DFT results

transition-state theory on r2SCAN+rVV10 (no better than guessing on published processes) gives the initial uptake of bis(ethylcyclopentadienyl)ruthenium after the inhibitor butylphosphonic acid (100 Pa; a full layer wherever it stays) on bare TiN(100) versus methylated amorphous SiO2 (a model of SiOCH), with 2.8 Si-CH3 and 1.4 OH per nm² (precursor partial pressure 10 Pa) (remark: this method missed its lab check on sticking probabilities; first steps on ideal surfaces, not a film's selectivity; one patch of a glass that a learned potential made; the slab may have a lower form; this approach missed its lab check on selectivity; uptake on TiN(100) may be too low) a log10 of the uptake rate ratio, TiN(100) versus SiOCH, 150 °C of -90.2, a log10 of the uptake rate ratio, TiN(100) versus SiOCH, 250 °C of -72.9 and a log10 of the uptake rate ratio, TiN(100) versus SiOCH, 350 °C of -61.2.